Simulation summary

Q: What does r2SCAN+D3(BJ) give for Sn₂TiS₂Se₄ (#164) (+3% (0001) biaxial strain)?
A: The strain perpendicular to the (0001) plane is -2.202 %.

Q: What does DFT-r2SCAN give for InGaAl₂N₄ (#160) (-1.2% (0001) biaxial strain)?
A: The strain perpendicular to the (0001) plane is 0.521 %.

Task: estimate the DFT-r2SCAN result for ZrSiC₂ (#156) (+1.2% (0001) biaxial strain).
Answer: strain perpendicular to the (0001) plane -1.239 %

Task: estimate the DFT-r2SCAN result for Sr2NiCuSb2 (P-6m2) (-1.2% biaxial strain in the (0001) plane).
Answer: strain perpendicular to the (0001) plane 0.830 %

Q: What does HSE06+D3 give for Ca2AsPS6 (R3) (+1% biaxial strain in the (0001) plane)?
A: The strain perpendicular to the (0001) plane is -0.372 %.

Task: estimate the DFT-r2SCAN result for Al₂NP (#160) (-3% (0001) biaxial strain).
Answer: strain perpendicular to the (0001) plane 1.391 %

Q: What does DFT-r2SCAN give for AgAlS₂ (#156) (-1.5% (0001) biaxial strain)?
A: The strain perpendicular to the (0001) plane is 0.785 %.

Task: estimate the DFT-r2SCAN result for B₃P₂Sb (#156) (+0.5% (0001) biaxial strain).
Answer: strain perpendicular to the (0001) plane -0.111 %